crystal; system; method; remark; result
Si(111) surface with its remaining dangling bonds terminated by H; reaction CH3* + H* → CH4(g) (recombinative desorption) at two neighbouring top atoms (Ge-CH3 and Ge-H), cell cross-section 1.15 nm² parallel to the surface; transition-state theory on rev-vdW-DF2//r2SCAN+rVV10; "r2SCAN+rVV10 missed its lab check on barriers; a state with two lone dangling bonds may have a lower, spin-polarized form"; "log10 of the rate coefficient for crossing the barrier, in s⁻¹, at 400 °C -3.8; log10 of the rate coefficient for crossing the barrier, in s⁻¹, at 600 °C 0.1; log10 of the rate coefficient for crossing the barrier, in s⁻¹, at 800 °C 2.6; log10 of the rate coefficient for crossing the barrier, in s⁻¹, at 1000 °C 4.3"
α-cristobalite SiO2(101) surface with 4.9 NH2/nm²; reaction N-H* + InMe3 → N-InMe2* + CH4 (first ligand exchange), calculated in a cell of 1.63 square nanometers; transition-state theory on r2SCAN+rVV10; "this method missed its lab check on barriers; the surface is metastable, as it has a lower form"; "log10 of the rate constant (s⁻¹) for reaction from the adsorbed state at 100 °C -2.7; log10 of the rate constant (s⁻¹) for reaction from the adsorbed state at 200 °C 0.6; log10 of the rate constant (s⁻¹) for reaction from the adsorbed state at 300 °C 2.7; log10 of the rate constant (s⁻¹) for reaction from the adsorbed state at 400 °C 4.2"
otherwise hydrogen-terminated Si(001) 2x1 surface with rebonded SB-type steps; "reaction AsH2* + H* → AsH* + H2(g) (elimination from an adsorbed fragment; the group's H leaves with the other site's H) at two neighbouring rebonded atoms at a step's foot (Si-AsH2 and Si-H), cell cross-section 4.73 nm² parallel to the surface"; transition-state theory on r2SCAN+rVV10; "not checked against measurements; a spin crossing wasn't calculated"; "log10 of the rate coefficient for crossing the barrier, in s⁻¹, at 400 °C -1.1; log10 of the rate coefficient for crossing the barrier, in s⁻¹, at 600 °C 2.5; log10 of the rate coefficient for crossing the barrier, in s⁻¹, at 800 °C 4.8; log10 of the rate coefficient for crossing the barrier, in s⁻¹, at 1000 °C 6.3"